Computed values

With r²SCAN, we obtain for a Ga atom (neighbours O at 1.83, 1.84, 1.85 and 1.87 Å; nearest metal Ga at 3.18 Å) in reduced-density amorphous InGaZnO4 (ρ = 4.75 g cm⁻³) (non-defective cell, melt-quench realization 5) (remark: not checked against measurements; a learned potential made the glass) an initial-state Ga 1s core-level shift (CLS) from the mean Ga binding energy in the defect-free film of -0.06 eV.